Calculated properties

With r2SCAN+rVV10, we obtain for the etch step (*O)3Si(OH) + HI(g) → (*O)3SiI + H2O(g) (HI replacing OH) on a-SiO2, surface OH number density = 4.1 per nm² (at a site where one Si atom starts bonded to O at 1.59, O at 1.61, O at 1.64, O at 1.65 Å, 1.45 nm² cell) (remark: not checked against measurements; one patch of a glass that a learned potential made; one site of one small amorphous model; the surface is metastable, as it has a lower form) an energy of adsorption before the reaction step (negative if bound) of -0.41 eV, an energy change of reaction, separated reactants to products after desorption of 0.78 eV, an energy change from the separated reactants to the products as adsorbed, desorption not included of 0.11 eV and a product desorption energy of 0.67 eV.